Computed values

crystal  space group  case  expt.  method  result
tetragonal ZrPd₄Au₄  I4/mmm  -  -  r2SCAN  mass per unit volume 14.52 g/cm³; E_compound − E_competing phases -13 meV per atom; cohesive energy (E_coh) 4.42 eV per atom; N(E_F) 0.21 per eV per atom
cubic Ni₇O₈  Fm3̄m  -  -  r2SCAN+U+rVV10  mass per unit volume 6.33 g/cm³; E_compound − E_competing phases -8 meV per atom
SnGe3Te4  R3m  -  -  r2SCAN+rVV10  mass per unit volume 6.10 g/cm³; E_compound − E_competing phases 38 meV per atom; cohesive energy (E_coh) 3.29 eV per atom
Ag  Fm-3m  -  density = 10.5 g/cm³ (bulk), cohesive energy = 2.95 eV per atom (fcc)  r2SCAN  mass per unit volume 10.34 g/cm³; E_compound − E_competing phases 4 meV per atom; cohesive energy (E_coh) 2.86 eV per atom; N(E_F) 0.26 per eV per atom
orthorhombic tin(II) sulfide  Pmn2₁  -  SnS (Pnma): cohesive energy = 682 kJ/mol, or 3.53 eV per atom (heats of formation); SnS (herzenbergite, Pnma): density = 5.16 g/cm³ (measured specific gravity)  r2SCAN+rVV10  mass per unit volume 4.71 g/cm³; E_compound − E_competing phases 53 meV per atom; cohesive energy (E_coh) 3.74 eV per atom
orthorhombic Nb₂Pt₃  Immm  -  -  r2SCAN  mass per unit volume 15.95 g/cm³; E_compound − E_competing phases 21 meV per atom; cohesive energy (E_coh) 6.68 eV per atom; N(E_F) 0.56 per eV per atom
orthorhombic AuCd₇Sb₁₆  I222  -  -  r2SCAN+rVV10  mass per unit volume 6.55 g/cm³; E_compound − E_competing phases 65 meV per atom; cohesive energy (E_coh) 2.38 eV per atom; N(E_F) 0.41 per eV per atom
orthorhombic CdGaSbTe  I2₁2₁2₁  -  -  r2SCAN  mass per unit volume 5.60 g/cm³; E_compound − E_competing phases 78 meV per atom; cohesive energy (E_coh) 2.50 eV per atom
pyrite iron disulphide  -  no spin  FeS2 (pyrite, Pa-3): density = 5.0116 g/cm³ (300 K), cohesive energy = 3.92 eV per atom  r2SCAN  mass per unit volume 5.05 g/cm³; cohesive energy (E_coh) 4.03 eV per atom
monoclinic Mg₃Al₁₄O₂₄  Cm  -  -  r2SCAN+rVV10  mass per unit volume 3.62 g/cm³; E_compound − E_competing phases 26 meV per atom; cohesive energy (E_coh) 6.39 eV per atom
Sc3AsN  Cmcm  -  -  r2SCAN  mass per unit volume 4.52 g/cm³; E_compound − E_competing phases 42 meV per atom; cohesive energy (E_coh) 5.45 eV per atom; N(E_F) 0.62 per eV per atom
Sr12Bi12O32(SO4)  P1  no spin  -  r2SCAN  mass per unit volume 6.92 g/cm³; cohesive energy (E_coh) 4.51 eV per atom
orthorhombic Ba₅In₄Te₄S₇  Imm2  -  -  r2SCAN+rVV10  mass per unit volume 4.94 g/cm³; E_compound − E_competing phases 1 meV per atom; cohesive energy (E_coh) 4.23 eV per atom
monoclinic KTlCO₃  C2/m  -  -  r2SCAN+rVV10  mass per unit volume 4.82 g/cm³; E_compound − E_competing phases 28 meV per atom; cohesive energy (E_coh) 4.83 eV per atom
Pd3Ga7  Im-3m  -  -  r2SCAN  mass per unit volume 7.92 g/cm³; E_compound − E_competing phases -14 meV per atom; cohesive energy (E_coh) 3.64 eV per atom; N(E_F) 0.20 per eV per atom
triclinic Zn₁₆Hf₁₅MoO₄₈  P1  -  -  r2SCAN  mass per unit volume 8.14 g/cm³; E_compound − E_competing phases 77 meV per atom; cohesive energy (E_coh) 6.06 eV per atom
Ca2MnFeO5  Pnma  -  -  r2SCAN+U  mass per unit volume 4.07 g/cm³; E_compound − E_competing phases 6 meV per atom
tetragonal Ti₆Co₇Ga₁₆  I4/mmm  -  -  r2SCAN  mass per unit volume 7.52 g/cm³; E_compound − E_competing phases 67 meV per atom; cohesive energy (E_coh) 4.02 eV per atom; N(E_F) 0.50 per eV per atom
tetragonal FeBe₁₂  I4/mmm  -  density = 2.446 g/cm³ (X-ray density)  PBEsol  mass per unit volume 2.65 g/cm³; E_compound − E_competing phases 35 meV per atom; N(E_F) 0.24 per eV per atom
orthorhombic La₃Sn₄  Cmcm  -  -  r2SCAN  mass per unit volume 6.75 g/cm³; E_compound − E_competing phases -1 meV per atom; cohesive energy (E_coh) 4.41 eV per atom; N(E_F) 0.40 per eV per atom
rock-salt lead sulphide  -  -  density = 7500 kg/m³ (cubic, 299 K)  vdW-DF3-opt2  mass per unit volume 7.53 g/cm³; E_compound − E_competing phases -314 meV per atom
monoclinic Ga₁₁Si₃₆C₃₆SbN₁₂  Cm  -  -  r2SCAN  mass per unit volume 4.07 g/cm³; E_compound − E_competing phases 110 meV per atom; cohesive energy (E_coh) 5.90 eV per atom
triclinic Y₈ReSi₇O₂₈  P1  -  -  r2SCAN  mass per unit volume 4.44 g/cm³; E_compound − E_competing phases 66 meV per atom; cohesive energy (E_coh) 6.81 eV per atom
tetragonal ScCo₄Zn₈  I4/mmm  -  -  r2SCAN  mass per unit volume 7.55 g/cm³; E_compound − E_competing phases 8 meV per atom; cohesive energy (E_coh) 2.82 eV per atom; N(E_F) 0.41 per eV per atom
orthorhombic Sc₃MgAl  Cmcm  -  -  PBEsol  mass per unit volume 2.92 g/cm³; E_compound − E_competing phases 23 meV per atom; N(E_F) 1.07 per eV per atom
monoclinic TbAlSn₂O₇  P2₁/c  -  -  r2SCAN+rVV10  mass per unit volume 6.25 g/cm³; E_compound − E_competing phases 158 meV per atom
monoclinic Ag₈In₈Te₇Se₈Br  C2  -  -  HSEsol  mass per unit volume 5.85 g/cm³; E_compound − E_competing phases 54 meV per atom
rhombohedral Fe₈Ir  R3̄  -  -  r2SCAN  mass per unit volume 9.71 g/cm³; E_compound − E_competing phases 2 meV per atom; cohesive energy (E_coh) 5.02 eV per atom; N(E_F) 0.64 per eV per atom
Mg2ZnSe2S  Cmc21  -  -  r2SCAN+rVV10  mass per unit volume 3.56 g/cm³; E_compound − E_competing phases 46 meV per atom; cohesive energy (E_coh) 3.59 eV per atom
cubic SrCa₂₆F₅₄  Fm3̄m  -  -  r2SCAN  mass per unit volume 3.28 g/cm³; E_compound − E_competing phases 2 meV per atom; cohesive energy (E_coh) 5.51 eV per atom
tetragonal ZrWAl₆  P4/mmm  -  -  r2SCAN  mass per unit volume 5.67 g/cm³; E_compound − E_competing phases 30 meV per atom; cohesive energy (E_coh) 4.73 eV per atom; N(E_F) 0.31 per eV per atom
cubic trivanadium silicide  -  -  density = 5.67 g/cm³ (A15, fast-neutron irradiated, hydrostatic weighing)  r2SCAN+rVV10  mass per unit volume 5.91 g/cm³; E_compound − E_competing phases -39 meV per atom; cohesive energy (E_coh) 5.42 eV per atom; N(E_F) 1.21 per eV per atom